DFT results

Formula & Symmetry & Case & Functional & Remark & E$_{vac}$ − E$_F$ [eV] & measured \\
\hline
Rb$_2$PdTe$_2$(100) surface & Immm & 7.9 Å film & LDA & - & 3.14 & - \\
Au$_3$Cu & - & (111)-cut slab, about 9 Å thick, with Hg for the outermost Au & PBE & - & 4.37 & - \\
Cu$_3$Al(100) surface & Pmmn & 8.5 Å film & revPBE & - & 4.64 & - \\
Bi$_2$Sb$_2$As$_2$Se$_2$Te$_7$ & - & bromine incorporated on the selenium sublattice (Br$_{Se}$) (6-fold site) in a sheet, 1 in 4 & PBE & - & 4.18 & - \\
hcp Au(0001) surface & - & 21.9 Å film & revPBE+D3(BJ) & - & 5.02 & Au (Fm-3m): work function = 5.1 eV (approximate value) \\
Au$_3$Ag$_2$(001) surface & Immm & 21.5 Å film & PBE & - & 4.01 & - \\
RuNiSi$_4$(101) surface & P4/mmm & 6.4 Å film & PBE & - & 4.97 & - \\
RuNiAl$_2$(110) surface & P4/mmm & 10.5 Å film & r2SCAN & - & 4.86 & - \\
Fe$_3$NiP$_2$(100) surface & Pmn2$_1$ & 5.3 Å film & PBEsol & - & 4.80 & - \\
C & - & substitutional nitrogen atom (N$_{C}$) in a sheet, 1 in 54 & PBE & doubtful & 3.85 & - \\
Mn$_2$PdNi & - & (110)-cut slab, about 8 Å thick (on the ordered crystal's own axes), with Co for the outermost Mn & PBEsol & - & 4.84 & - \\
Cu & Fm-3m & (110) surface, 6.3 Å film & PBE & - & 4.22 & work function = 4.48 eV (fcc, single crystal, (110) face, photoemission) \\